Calculated properties

the reaction (Cp)* → cyclo[CCHCHCHCH]* + H* on Si-terminated NiSi2(111) precovered with 5.2 CH3 per nm², 1.15 nm² cell; harmonic transition-state theory on RPBE//rev-vdW-DF2; log10 of the rate constant of the forward reaction in s⁻¹ at 200 °C: -2.0; log10 of the rate constant of the forward reaction in s⁻¹ at 300 °C: 0.5; log10 of the rate constant of the forward reaction in s⁻¹ at 400 °C: 2.3; 300 °C reverse rate constant per site at unit coverages, log10(k/s⁻¹): 2.7
reaction Ni(cyclo[C(CHCH3)CHCHCHCH])(EtCp)* → Ni(EtCp)* + cyclo[C(CHCH3)CHCHCHCH]* on Al-terminated Ni2Al3(10-11); harmonic transition-state theory on r2SCAN+rVV10//rev-vdW-DF2 (remark: the same calculation in rev-vdW-DF2 missed its lab check on barriers); log10 of the rate constant of the forward reaction in s⁻¹ at 200 °C: 9.2; log10 of the rate constant of the forward reaction in s⁻¹ at 300 °C: 9.8; log10 of the rate constant of the forward reaction in s⁻¹ at 400 °C: 10.3; 300 °C reverse rate constant per site at unit coverages, log10(k/s⁻¹): 0.4